First-principles data

- monoclinic SrP<sub>4</sub> (P2<sub>1</sub>/c): DFT (r2SCAN) min. optical phonon freq. at Γ (imag. as negative) 42.17 cm⁻¹, mean κ<sub>lat</sub> (T = 300 K) 2.469 W/(m·K), isotopically pure lattice thermal conductivity κ<sub>pure</sub> at 300 K, averaged over x, y and z 2.472 W/(m·K)
- orthorhombic AgC<sub>2</sub>N<sub>3</sub> (Cmcm): SOGGA (remark: doubtful) orientationally averaged effective hole mass (harmonic average) 1.159 m_e
- orthorhombic GaAlTe<sub>2</sub>Se (Cmc2<sub>1</sub>): DFT (LDA) calculated energy band gap 0.62 eV
- Ba2Ag5LaSe5S (Cm): hybrid DFT (HSE06) (remark: doubtful: it includes the strain energy of another functional's geometry) E<sub>f</sub> -1.21 eV per atom
- cubic YScPtPd (F-43m): hybrid DFT (HSE06) E<sub>f</sub> -1.19 eV per atom
- monoclinic ordered LaLuP<sub>0.5</sub>Sb<sub>0.5</sub>Bi (P2/m): r2SCAN+SOC E<sub>f</sub> -1.25 eV per atom
- trigonal SrCa<sub>2</sub>O<sub>3</sub> (P-3m1), at 6 GPa: DFT (r2SCAN) volume 14.3 Å³/atom
- tetragonal Ni<sub>3</sub>Pb (I4/mmm): PET-OMat-S (machine-learned potential) max. Γ phonon freq. (computed cell) 231.5 cm⁻¹
- 1T-SnSe2 (P-3m1), +4.5% shear strain between [11-20] and [1-100]: DFT (LDA) (remark: without LO-TO splitting) highest phonon wavenumber at q = 0 (without LO–TO splitting) 246 cm⁻¹
- In2Al3GaAs4P2 (Cm), at 1 GPa: DFT (PBEsol) min. optical phonon freq. at Γ (imag. as negative) 32.91 cm⁻¹
- orthorhombic TiNi<sub>2</sub> (Cmcm), -1% uniaxial strain along [010]: SevenNet-0 (machine-learned potential) volume 12.2 Å³/atom
- EuAg4Sb2 (R-3m): hybrid DFT (HSE06) density of states within about 0.2 eV of the Fermi energy 0.110 states/eV per atom, spin polarisation near the Fermi level 19.77 %, maximum local spin moment 7.000 Bohr magnetons
- rhombohedral Al<sub>5</sub>N<sub>2</sub>As<sub>2</sub>Sb (R3m): vdW-DF-cx volume 18.8 Å³/atom
- tetragonal Tl<sub>2</sub>HSBr (P4mm): DFT (r2SCAN) volume 26.5 Å³/atom
- hexagonal TiNiGa (P-62m): DFT (r2SCAN) calculated energy band gap 0.00 eV
- monoclinic LaInF<sub>4</sub> (C2/c): DFT (PBEsol) (remark: without LO-TO splitting) highest phonon wavenumber at q = 0 (without LO–TO splitting) 482 cm⁻¹
- triclinic ordered In<sub>0.5</sub>Al<sub>0.25</sub>Ga<sub>0.25</sub>Se (P1), +1.6% biaxial strain in the (001) plane, other dimensions held: sX-LDA calculated energy band gap 0.71 eV
- LiO2Cl (Cmcm): r2SCAN+D4 E<sub>f</sub> -0.78 eV per atom
- Pt2Pd3 (I4/mmm), +0.5% biaxial strain in the (110) plane: LAK calculated energy band gap 0.00 eV
- Ga5N2Sb3 (R3m): PET-MAD-S 1.6 (machine-learned potential) volume 21.4 Å³/atom
- tetragonal ordered Mg<sub>0.5</sub>Zn<sub>0.5</sub>O (P4/mmm), +1% uniaxial strain along [110]: rigid-ion Morse (force field) volume 9.3 Å³/atom
- Ba2Zn (I4/mcm): DFT (PBEsol) (remark: without LO-TO splitting) highest phonon wavenumber at q = 0 (without LO–TO splitting) 100 cm⁻¹
- rhombohedral MgZrN<sub>2</sub> (R-3m), at 15 GPa: PET-OMat-S (machine-learned potential) mean κ<sub>lat</sub> (T = 300 K) 26.85 W/(m·K), basal-plane (⊥ c) lattice thermal conductivity at T = 300 K 29.31 W/(m·K), lattice thermal conductivity κ<sub>L</sub> along c at 300 K 21.91 W/(m·K), isotopically pure lattice thermal conductivity κ<sub>pure</sub> at 300 K, averaged over x, y and z 28.36 W/(m·K)
- hexagonal TiB<sub>2</sub>: HISS density of states within about 0.4 eV of the Fermi energy 0.106 states/eV per atom